DFT results

crystal & case & theory & remark & O 1s binding energy (referenced to the vacuum level of the adsorbate-free surface, calibrated to one measured line) [eV] & O 1s core-level shift with respect to the substrate line [eV] \\
\hline
CH$_3$-functionalized a-SiO$_2$ with 4.1 Si-CH$_3$ sites per nm² & O atom (in a molecule with no bond to the surface; bonded to C) of intact adsorbed benzaldehyde, coverage 0.69 per nm² & PBEsol ΔSCF on r²SCAN+rVV10 geometries & its lab check passed, but had no case like this; one small patch, and a learned potential made the glass; at best metastable, as a reacted form is lower & 536.34 & -0.97 \\
hydroxylated monoclinic HfO2(-111), with 2.3 terminal OH and 2.3 bridging OH per nm² & O atom (bonded to C and Hf, and to Hf of the surface) of intact adsorbed Hf(MeCp)2Me(OMe), coverage 0.76 per nm² & HSE06 ΔSCF on r²SCAN+rVV10 geometries & its lab check passed, but had no case like this & 536.56 & 1.37 \\